WMo4Se10 [Cm], sheet, 1 layer; r2SCAN+D3(BJ); VBM depth below vacuum: 5.50 eV
corundum-type V2O3, (10-11) face, 6.0 Å film; r2SCAN+D3(BJ); VBM depth below vacuum: 4.13 eV